Zr3In2Si in P4/mmm, on the lattice of Zr3In2Al by HSEsol => density of states within about 0.2 eV of the Fermi level 0.457 states/eV per atom
Ag₂GaAlO₄ in I4̄ by PBEsol => formation energy -1.52 eV per atom
SrCuSb in P6̄m2 by MACE-MPA-0 (machine-learned potential) => lowest optical phonon at the zone centre (negative if imaginary) 83.72 cm⁻¹
MoAl in Pmma by r²SCAN => density 6.736 g/cm³, mean distance to the nearest neighbour 2.702 Å, lattice constant a 4.534 Å, lattice constant b 2.717 Å, lattice constant c 4.920 Å, mean distance from the Al site to its 12 nearest neighbours 2.782 Å